Computed values

## monoclinic Na11O16V4 (space group #6)
r2SCAN+U results
mean atomic volume: 15 Å^3/atom

## rhombohedral Bi2Se3 (space group R-3m), (0001) surface
the study of adsorption in HSE06+D4 (starting from r2SCAN's structures) results
HSE06-D4 adsorption energy of H2O: -0.15 eV

## Cs6Rb8Si4Te3F24 (space group R-3m), (0001) surface
r2SCAN results
remark: about 0.6 eV more on a face of like energy
ionisation potential from a semi-local functional: 2.82 eV
EA (semi-local DFT): 0.29 eV

## trigonal Be16Mg7N15 (space group #162)
r2SCAN results
crystal density: 3.02 g/cc
energy relative to competing phases: 51 meV/atom
cohesive energy Ec: 4.95 eV/atom

## trigonal In2MgPd2 (space group #164), (0001)-oriented surface, slab: large
RPBE results
DFT-RPBE adsorption energy E_ads of H: -0.02 eV
energy of adsorption of CO (GGA-RPBE): -0.55 eV
difference in adsorption energy (H minus CO) calculated with the RPBE functional: 0.53 eV

## monoclinic CuHg6Mg8MoTe16 (space group #8)
r2SCAN+rVV10 results
enthalpy of formation: -0.5 eV/atom

## Ca2YTh3Sb6 (space group C2/c)
r2SCAN results
mean atomic volume: 32 Å^3/atom

## cubic NO3Ti4 (space group #221)
r2SCAN results
mean atomic volume: 10 Å^3/atom

## trigonal CsKO6Rb2Te2 (space group #147)
HSE06 results
calculated lowest direct bandgap: 5.15 eV

## cubic CrGeO6Sr2 (space group #225)
r2SCAN results
enthalpy of formation: -2.5 eV/atom

## rhombohedral InMo6S6Se2 (space group #148)
r2SCAN results
enthalpy of formation: -0.7 eV/atom

## LiGdHg16Be2Se20 (space group P1), (1-10) surface
r2SCAN+rVV10 results
remark: perhaps lowered by a distortion
surface energy γ: 0.4 J/m2

## SnTa2O6 (space group C2/c)
HSE06 results
calculated E_gap: 3.1 eV

## orthorhombic B4C4Nb4Ta3 (space group #71), (0 0 1)-oriented surface
r2SCAN results
remark: on (001), O next to Nb, H to C
final-state energy for H2O dissociation onto adjacent sites (r2SCAN): -0.24 eV

## trigonal B3GaMgTi (space group #164)
r2SCAN results
crystal density: 4.34 g/cc
energy relative to competing phases: 52 meV/atom
cohesive energy Ec: 5.22 eV/atom
N(EF): 0.21 per eV per atom

## hexagonal AsBaPd (space group #194)
r2SCAN results
modulus of rigidity (G): 27 GPa
Young's modulus of elasticity: 72 GPa